Calculated properties

Q: What does harmonic transition-state theory on rev-vdW-DF2 give for the surface reaction Co(CO)3(NO)(a) → Co(CO)3(a) + NO(a) on Si-terminated CoSi2(111) with N preadsorbed at 5.4 atoms nm⁻² (in-plane cell area 1.12 nm²) (remark: this method missed its lab check on clean surfaces' barriers; the layer has a lower arrangement that the search missed; the barrier may be too high, as the path starts above the reactants' lowest state; the saddle has no imaginary mode on a rigid slab; the surface itself rearranges; the layer rearranges into a higher form than its reference, and a lower one may exist; may include a further rebuilding of the surface; the layer is metastable)?
A: The log10(reaction probability per collision from the gas) at 300 °C, site blocking by the layer ignored is 0.0.

Q: What does one-shot HSE06 on r²SCAN+rVV10 orbitals and geometries give for a free-standing (-111) film of 6 cation layers cut from monoclinic (P21/c) Hf0.5Zr0.5O2 (Hf and Zr in alternate planes, bare, doped with 2 Ga for Hf and 1 O vacancy per 44 Å² cell, dopants in the middle layers) (remark: not checked against measurements)?
A: The solution energy per Ga, taking up β-Ga2O3 and giving off monoclinic HfO2 is 1.251 eV per Ga.

Q: What does r²SCAN+rVV10 give for an O atom (in C12H10Co2O6; bonded to C, and to 2 Al of the surface; one of 2 alike) of reacted dicobalt hexacarbonyl tert-butylacetylene (rearranged) on bare Al(111) (coverage 0.91 per nm²) (remark: other products may be lower)?
A: The internuclear distance of the oxygen-carbon bond is 1.39 Å, the distance from O to the nearest surface Al atom is 1.86 Å, the longest O–Al bond length to the surface is 1.97 Å and the height above the topmost non-hydrogen atom of the adsorbate-free surface is 1.4 Å.

Task: estimate the B2GP-PLYP-D3(BJ)//ωB97X-D3(BJ) result for the gas-phase dissociation S(NEtMe)2 → S(NEtMe) + NEtMe (remark: not checked against measurements).
Answer: bond strength (BDE, 0 K) 1.95 eV

Task: estimate the DFT (r2SCAN) result for O-vacancy-assisted migration of O-site S in HfSiO4 (space group I41/amd) (path: the lowest for long-range travel, charge 0) (remark: not checked against measurements).
Answer: lowest principal value of the elastic dipole difference, saddle point minus orientation-averaged ground state (positive = expansive) -9.3 eV, middle principal value of the elastic dipole difference between the transition state and the orientational average of the ground state, positive for expansion -1.0 eV and maximum eigenvalue of the elastic dipole difference P_saddle − ⟨P_gs⟩, with ⟨ ⟩ the average over orientations (positive = expansive) 24.3 eV

Task: estimate the HSE06 ΔSCF on r²SCAN geometries result for an O atom (of a hydroxyl; neighbours Ga at 1.89 Å (which has 4 O), Ga at 2.03 Å (6 O); H at 0.974 Å; 0.97 Å from the defect) at interstitial H (charge +1; as a hydroxyl; nearest metals Ga at 2.3 Å, Ga at 2.5 Å, Ga at 2.5 Å, Ga at 2.7 Å and Ga at 3.2 Å) in amorphous oxide of In and Ga in the atomic ratio 1:5 (remark: a learned potential made the glass; without the cell's charged background, about 0.2 eV higher per unit of positive charge).
Answer: ΔBE(O 1s) relative to the O mean in the defect-free film 1.52 eV

Q: What does harmonic transition-state theory on RPBE//rev-vdW-DF2 give for the reaction Ir(C2H4)2(acac)* → Ir(CH3C(O)CC(CH3)O)(C2H4)2* + H* on Ir(211) precovered with 7.7 NH per nm² (1.82 nm² cell, acac: acetylacetonate) (remark: the barrier may be far too high, as the path may not begin at the reactant's lowest pose; may be too fast, as any rise to the separated fragments isn't counted; the reactant is unbound in this method, so this means little)?
A: The log10(k_f/s⁻¹) at 200 °C is -20.3, the log10(k_f/s⁻¹) at 300 °C is -14.7 and the log10(k_f/s⁻¹) at 400 °C is -10.8.

Q: What does r²SCAN+rVV10 give for the etch step (*O)SiF2(CH3) + HF(g) + H2O(g) → *OH + H2O(g) + SiF3(CH3)(g) (HF breaking the last Si-O back bond, with H2O as the proton's relay) on α-cristobalite SiO2(101) with 4.9 single silanols per nm² (1.63 nm² cell)?
A: The highest occupied level of the slab relative to the vacuum level before reaction is -8.14 eV, the position of the slab's lowest empty level prior to reaction, with the vacuum level set to zero is -1.44 eV and the Δμ_⊥ per cell (initial surface → TS, outward positive) is -0.18 e Å.

Q: What does r²SCAN+rVV10 give for one He atom in Y2Si2O7 in non-crystalline form (static structure, most stable location in one simulation box, center-to-nearest-atom distance in undisturbed glass: 2.57 Å, shortest contact: He···O 2.59 Å) (remark: a learned potential made the glass)?
A: The highest harmonic eigenfrequency of the guest with the glass immobilised is 270 cm⁻¹, the 2nd largest harmonic wavenumber of the guest species with the host immobilized is 210 cm⁻¹ and the rigid-host harmonic frequency ω of guest mode 3 (in descending order of frequency) is 140 cm⁻¹.

Task: estimate the r²SCAN-D4//ωB97X-D3(BJ) result for the gas-phase ion-pair formation e⁻ + Ni(CO)2(NCMe) → Ni(CO)2⁻ + MeCN⁺ + e⁻ (NCMe: acetonitrile) (remark: not checked against measurements; the double hybrid and the other functionals disagree).
Answer: thermodynamic energy threshold E_thr at 0 K 12.19 eV

Q: What does BEEF-vdW on rev-vdW-DF2 geometries give for an ordered monolayer of the thiol C11H25NS (R-SH → RS* + ½ H2, R = 11-aminoundecyl) on bare Co(0001) substrate (molecular coverage 4.76 nm⁻², 1 per periodic cell) (remark: this kind of calculation missed its lab check; such changes were mostly too negative)?
A: The WF shift vs. uncoated substrate is -1.65 eV.

Task: estimate the rev-vdW-DF2 result for Mo((CH3)3CN)2Cl2 adsorbed on Mo(110) precovered with 11.4 H per nm² (in-plane cell area 1.75 nm²).
Answer: largest Mo-Cl bond length inside the adsorbate 2.72 Å